HfTiC2 [R-3m]; r2SCAN; lattice constant a 3.181 Å; c 15.52 Å; density ρ 9.171 g/cm3; ⟨d_NN⟩ 2.230 Å; shortest Hf–neighbor distance in the first coordination shell 2.281 Å; longest Hf–neighbour distance in the first coordination sphere 2.281 Å
Zr-Cd compound ZrCd₃ [Pm3̄m]; PBEsol; lattice constant a 4.344 Å; density ρ 8.681 g/cm3; ⟨d_NN⟩ 3.071 Å